Simulation summary

TaVRu (P4/nmm) by r²SCAN -> DOS at the Fermi level (SOC included) 0.55 per eV per atom, E_coh with spin-orbit coupling 6.42 eV atom⁻¹
FeNi3Pt4 (I4/mmm) by r²SCAN -> DOS at the Fermi level (SOC included) 0.84 per eV per atom, E_coh with spin-orbit coupling 5.07 eV atom⁻¹
Zr3Ni2AuAl3 (P-62m) by r²SCAN -> DOS at the Fermi level (SOC included) 0.49 per eV per atom
ZrTa2 (P63/mmc) by r²SCAN -> DOS at the Fermi level (SOC included) 1.35 per eV per atom, E_coh with spin-orbit coupling 6.82 eV atom⁻¹
Mg3HfPt12 (P4/mmm) by r²SCAN -> DOS at the Fermi level (SOC included) 0.81 per eV per atom, E_coh with spin-orbit coupling 5.30 eV atom⁻¹
Rb2InSb2 (C2/m) by r2SCAN+rVV10 -> DOS at the Fermi level (SOC included) 0.25 per eV per atom
Pd9Bi2Te (P4/mmm) by r²SCAN -> DOS at the Fermi level (SOC included) 0.83 per eV per atom
IrGa2 (Pnma) by r²SCAN -> DOS at the Fermi level (SOC included) 0.20 per eV per atom